First-principles data

a free-standing (111) film of 3 cation layers cut from monoclinic (P21/c) HfO2, with 4 H2O taken up on each face per 49 Å² cell by r2SCAN+rVV10 (remark: not checked against measurements) → spacing between cation layers 1 and 2 (counted from the surface, mean of both faces) 2.819 Å
HfO2:Y (Pca2₁, 6.25% cation-site substitution, 1.56% of O sites vacant for charge balance), σ = 0, one Hf30Y2O63 SQS supercell, coherent polarization reversal with polar/spacer layer exchange by r2SCAN+rVV10 → mean travel of the anions relative to the cations 0.538 Å, effective charge of an anion over its travel -1.94 e
the gas-phase reaction MoOCl4 + Si(OH)(CH3)(OSiH3)2 → Mo(OSi(CH3)(OSiH3)2)(OH)Cl4, second reactant: a molecular model of a silanol beside a methyl; surface modeled: a low-k organosilicate by transition-state theory with Eckart tunneling on PBE0-D3(BJ)//ωB97X-D3(BJ) (ωB97X-V for some structures) (remark: not checked against measurements) → log10 of the rate constant in cm³ molecule⁻¹ s⁻¹ (100 °C, high-pressure limit) -27.8, log10 of the rate constant in cm³ molecule⁻¹ s⁻¹ (200 °C, high-pressure limit) -25.5, log10 of the rate constant in cm³ molecule⁻¹ s⁻¹ (300 °C, high-pressure limit) -24.0, log10 of the rate constant in cm³ molecule⁻¹ s⁻¹ (400 °C, high-pressure limit) -22.9
C dangling bond (backed by three C, a C on a Si site of the top layer) with added F near the interface of SiO2 on the polar faces of 4H-SiC (model 4), distance from interface 1 1.1 Å, within 4H-SiC, (0001) Si-face in contact with SiO2 by r²SCAN (remark: one site in one model; the site was built around H, so may be tight; a lower structure may be missing; not checked against measurements) → passivation reaction energy (negative if exothermic) exchanging atoms with F2 molecules (Fermi level at mid-gap of 4H-SiC) -3.68 eV, passivation reaction energy (negative if exothermic) from HF, releasing 1/2 H2 (Fermi level at mid-gap of 4H-SiC) -0.86 eV
amorphous indium gallium zinc oxide (In:Ga:Zn = 1:4:1 in atomic ratio) with interstitial hydrogen, independent structural model 4 with 174 atoms by HSE (remark: a learned potential made the glass; not checked against measurements; the RPA puts such levels lower in energy) → transition level below conduction band (+1/-1, between each charge's most stable site, counting only the hydride at -1) -0.82 eV, transition level below conduction band (+1/-1, between each charge's most stable site) -0.33 eV
polar o-phase (Pca21) ZrO2 (110) film with 3 layers of metal ions and vacuum on both sides, polar along c, both faces bare by r2SCAN+rVV10 (remark: not checked against measurements; the film left that phase as it relaxed, and what it became depends on the search) → mean cation Bader charge in cation layer 1 (counted from the surface, mean of both faces) 2.59 e, mean cation Bader charge in cation layer 2 (counted from the surface, mean of both faces) 2.64 e
trigonal yttrium oxyfluoride, Zr dopant on an Y site by DD-RSH-CAM (remark: a further charge may be stable; this method missed its lab check) → highest stable charge 1 e
single W atom on freestanding InSe monolayer with one Se vacancy in the top Se layer, adatom binding site reached from the lower side by r2SCAN+rVV10 → Bader charge of W 0.99 e, Hirshfeld moment of W 1.66 μB, net spin moment 2 μB, shortest W-Se distance 2.43 Å, shortest W-In distance 2.63 Å
indium(III) phosphide (#216), shear displacement of 1/6[11-2] across the (111) slip plane, glide-set plane, p-type with a carrier density of 2×10²⁰ cm^-3 by LDA on r2SCAN geometries (remark: not checked against measurements) → unstable stacking fault energy (relaxed only along the normal) 1115 mJ/m², fault energy after the whole slip (relaxed only along the normal) 22.1 mJ/m²
B1 magnesia, oxygen monovacancy (V_O), defect charge +2, carrier-phonon scattering not included by PBEsol (partly with r2SCAN force constants) + T-matrix and Boltzmann transport (remark: the same calculation in r2SCAN missed its lab check on dopants that give free carriers; the defect's scattering is probably a little low; a lower structure may have been missed; this charge state may not be the stable one) → threshold defect concentration (lowering the lattice thermal conductivity at 300 K by 10%) 3.4e+19 cm⁻³, threshold defect concentration (lowering the lattice thermal conductivity at 300 K by 50%) 5e+20 cm⁻³
second transition state in the aqueous cleavage of the Si-O bond of Si(OH)2F-OSi(OH)3 (a cluster model of SiO2) by two HF, 3 further explicit waters, etchant at 1 mol/L, its parts already together, associative path; at this point: H transfer by ωB97M-V/SMD//B3LYP-D4 → Si-O Wiberg bond order (bond to the leaving group) 0.40, intrinsic atomic orbital charge on the central Si 1.98 e, intrinsic atomic orbital charge on the leaving O -0.90 e
low-cristobalite SiO2 (101) facet terminated by single silanols at 4.9/nm², Ta atom (in Cl4Ta; bonded to 4 Cl, and to 2 O of the surface) of the adsorbed product of the step O-H* + TaCl5 → O-TaCl4* + HCl, areal coverage of 0.61 per square nanometer by r2SCAN ΔSCF on r2SCAN+rVV10 geometries (remark: its lab check passed, but had no case like this; its calibration, in a metal, may not carry over; the product may have lower forms; less sure for a transition metal in a compound) → core-level Ta 4f7/2 binding energy (from the vacuum level of the adsorbate-free surface, calibrated to one measured line) 33.10 eV
a-InGaZnO (In:Ga:Zn = 5:1:3), Zn atom (neighbours O at 1.88, 1.97, 1.98 and 2.17 Å; nearest metal In at 2.90 Å; 3.97 Å from the defect) at interstitial H (charge +1; as a hydroxyl; nearest metals In at 2.5 Å, In at 2.5 Å, In at 3.0 Å, In at 3.0 Å and In at 3.0 Å) by LAK on r2SCAN geometries (remark: such values missed their lab check; a learned potential made the glass) → quadrupole coupling C_Q of ⁶⁷Zn 47.0 MHz, field-gradient asymmetry η 0.44
In_Ni in NiAl(110) (Al/Ni-terminated, site depth 4.2 Å) by rev-vdW-DF2 → height of In above the clean surface's top atoms -4.05 Å, displacement of In from the lattice site 0.11 Å, distance from In to the nearest Al 2.64 Å, distance from In to the nearest Ni 2.79 Å, Bader charge of In -0.87 e, largest displacement of a host atom 0.30 Å
amorphous Ga2O3, Ga atom (bonded to 5 O; 3.80 Å from the defect) at an O vacancy (charge +2; the missing O was bonded to 3 Ga; nearest metals Ga at 2.3 Å, Ga at 2.4 Å, Ga at 2.7 Å, Ga at 3.0 Å and Ga at 3.3 Å) by HSE06 on r2SCAN geometries (remark: such values missed their lab check; a learned potential made the glass) → quadrupole coupling C_Q of ⁷¹Ga -18.5 MHz
transition state of the gas-phase silylation Rh(hfac)(CO)2 + SiH4 → Rh(SiH3)(CO)2 + Hhfac, singlet path; Hhfac: hexafluoroacetylacetone (enol), hfac: hexafluoroacetylacetonate by ωB97X-D3(BJ) → magnitude of the imaginary frequency 75 cm-1, Rh-H distance (additional bond between the two reactants) 1.51 Å, Rh-H Mayer bond order (additional bond between the two reactants) 0.79, total Hirshfeld charge on the first reactant's atoms 0.04 e
bare C54-TiSi2(001), Ti atom (in Cl3Ti; bonded to 3 Cl, and to 2 Si and 2 Ti of the surface) of reacted TiCl4 (split into Cl3Ti (on Si and Ti) and Cl (on Ti)), coverage 0.64 per nm² by r2SCAN+rVV10 (remark: the thin slab distorts; the surface is metastable, as it has a lower form; other products may be lower) → shortest bond length Ti-Cl 2.35 Å, longest bond length Ti-Cl 2.51 Å, shortest bond length Ti-Si (to the surface) 2.38 Å, longest bond length Ti-Si (to the surface) 2.59 Å, shortest bond length Ti-Ti (to the surface) 3.05 Å, longest bond length Ti-Ti (to the surface) 3.09 Å
neutral Li atom interacting with a neutral I atom in vacuum, putative electronic ground state by scalar-relativistic r2SCAN → highest occupied orbital energy (0.1 Å apart) -2.29 eV, highest occupied orbital energy (0.125 Å apart) -2.07 eV, highest occupied orbital energy (0.15 Å apart) -2.12 eV, highest occupied orbital energy (0.2 Å apart) -4.38 eV, highest occupied orbital energy (0.25 Å apart) -5.42 eV, highest occupied orbital energy (0.3 Å apart) -4.84 eV
elementary step C2H2* + * → CHC* + H* on Ru(0001) by optB88-vdW//rev-vdW-DF2 (remark: not checked against measurements) → reaction energy (each species adsorbed separately) -0.02 eV
defect complex of Al_Ga and H near the interface of amorphous HfO2 on amorphous InGaZnO4, depth in a-InGaZnO4 = 1.0 Å, relative to interface 1 by HSE (remark: one site in one model; not checked against measurements) → binding energy (positive if bound) relative to a free H atom (Fermi level at the VBM of amorphous InGaZnO4) 6.20 eV, binding energy (positive if bound) relative to a free H atom (Fermi level at mid-gap of amorphous InGaZnO4) 4.89 eV, binding energy (positive if bound) relative to a free H atom (Fermi level at the CBM of amorphous InGaZnO4) 3.58 eV
wurtzite aluminum nitride, W dopant on an Al site, defects of charge +3, no scattering by free electrons or holes, mean over crystal directions by r2SCAN + T-matrix and Boltzmann transport (remark: this method missed its lab check on dopants that give free carriers; the defect's scattering is probably a little low) → threshold defect concentration (lowering the lattice thermal conductivity at 300 K by 10%) 1.4e+18 cm⁻³, threshold defect concentration (lowering the lattice thermal conductivity at 300 K by 50%) 2.4e+19 cm⁻³
IGZO (#10), interstitial Ga, cation-ordered structure, total magnetic moment 1 μB for q = +2 and 0 μB for q = +1, metastable configuration at q = +2 by HISS (remark: one charge is never the lowest (negative U); the same atoms are lower as another defect; this method missed its lab check) → transition level above valence band (+2/+1) 3.19 eV, transition level below conduction band (+2/+1) 0.85 eV
rhodium aluminide (#221), interstitial F (F_i) diffusion, highest saddle point along the three-dimensional migration path, F adjacent to 3 Al and 2 Rh by r²SCAN → shortest F-Al distance 1.77 Å, shortest F-Rh distance 2.06 Å, distance of F from the nearest ideal Al site 1.50 Å, length of F's hop 2.11 Å
copper (#225), Cl at a vacancy trap site, Cl adjacent to 12 Cu by PBEsol on rescaled r2SCAN geometries (remark: not checked against measurements; the small cell strains the interstitial, raising its energy) → binding energy of interstitial Cl to the vacancy (positive if they attract, without zero-point energy) 3.70 eV, binding energy of interstitial Cl to the vacancy (positive if they attract, with zero-point energy from r2SCAN) 3.73 eV
polar o-phase (Pca21) Hf0.5Zr0.5O2 (011) film with 8 layers of metal ions and vacuum on both sides, polar along c, Hf and Zr ordered in alternate layers, after adsorption of 4 H2O on each face of the 37 Å² cell by r2SCAN+rVV10 (remark: not checked against measurements) → effective coordination number in cation layer 1 (counted from the polarization's positive face) 6.5, effective coordination number in cation layer 2 (counted from the polarization's positive face) 6.8, effective coordination number in cation layer 3 (counted from the polarization's positive face) 6.5, effective coordination number in cation layer 4 (counted from the polarization's positive face) 6.5, effective coordination number in cation layer 5 (counted from the polarization's positive face) 6.4, effective coordination number in cation layer 6 (counted from the polarization's positive face) 6.6
amorphous indium-gallium oxide (1:5 In:Ga), O atom (bonded to 2 In and 1 Ga; to 2 In and 2 Ga without the defect; 3.13 Å from the defect) at interstitial H (charge -1; as H on metal; nearest metals Ga at 1.7 Å, Ga at 1.8 Å, Ga at 2.3 Å, Ga at 2.8 Å and In at 3.3 Å) by HSE06 on r2SCAN geometries (remark: such values missed their lab check; a learned potential made the glass; usually not the lowest form at this charge) → quadrupole coupling C_Q of ¹⁷O 4.47 MHz
reaction Rh(acac)(CO)2* → Rh(acac)(CO)* + CO* on Rh(111) precovered with 23.5 B per nm², 1.57 nm² cell, acac: acetylacetonate by harmonic transition-state theory on optB88-vdW//rev-vdW-DF2 (remark: the same calculation in rev-vdW-DF2 missed its lab check on clean surfaces' barriers; the surface itself rearranges; the layer has a lower arrangement that the search missed; the search may have missed a lower arrangement of the layer; only an estimate, as no saddle converged; may be too fast, as any rise to the separated fragments isn't counted) → log10 of the forward rate constant in s⁻¹ (200 °C) 4.2, log10 of the forward rate constant in s⁻¹ (300 °C) 5.9, log10 of the forward rate constant in s⁻¹ (400 °C) 7.0
gaseous MoH5 by ωB97M-V//PBE0-D3(BJ) → ground-state spin multiplicity 2
gas-phase ion-pair dissociation e⁻ + WCl3(OH) → WCl2(OH)⁺ + Cl⁻ + e⁻ by ωB97M-V//ωB97X-D3(BJ) (remark: not checked against measurements; a ground state's spin is unsure) → thermochemical threshold energy at 0 K 7.88 eV
rock salt Al0.75Sc0.25N with In on 12.5% of the cation sites, stress-free, one quasi-random Al30Sc12In6N48 cell by LDA (remark: the same calculation in r2SCAN+rVV10 missed its lab check) → energy relative to the wurtzite phase 147.8 meV per formula unit
Mo in place of one Si atom 2.6 Å below the Si-terminated MnP-type RhSi(011) surface, axes b < a < c by RPBE on rescaled rev-vdW-DF2 geometries (remark: the same calculation in rev-vdW-DF2 missed its lab check on pure metals; reference state: a whole plane shifted sideways, so it may depend on the slab's size) → segregation energy (from the like site 4.2 Å deep, negative if this site is favored) -0.52 eV
amorphous gallium-zinc oxide (2:1 Ga:Zn), Zn atom (neighbours O at 1.82 and 1.97 Å; nearest metal Ga at 2.58 Å; 1.52 Å from the defect) with the most spin in its sphere at an O vacancy (charge +1; the missing O was bonded to 1 Ga and 2 Zn; nearest metals Zn at 1.5 Å, Ga at 2.0 Å, Zn at 2.8 Å, Ga at 3.0 Å and Zn at 3.1 Å) by r²SCAN (remark: a learned potential made the glass; this form is never the stable one in HSE06) → net s spin on the atom (in its PAW sphere) 0.083 electrons, net p spin on the atom (in its PAW sphere) 0.070 electrons, net d spin on the atom (in its PAW sphere) 0.017 electrons